crystal & case & method & remark & relative energy of substitutional Co, referenced to the most stable Co state there [eV] & energy of the Co_Cu–V_Cu pair relative to the most stable Co state there [eV] & ΔE_int for Co (interstitial or interstitialcy, relative to the most stable Co state there) [eV] \\
\hline
Co interfacial diffusion along the coincidence boundary between Cu(111) and 3C-SiC(111) terminated by Si & 13:9 supercell match, relative rotation 13.9°, with the strain (-1.4% and -1.4%) applied to SiC & RPBE & the same calculation in r2SCAN missed its lab check; an idealized interface & 0.00 & 0.89 & 1.17 \\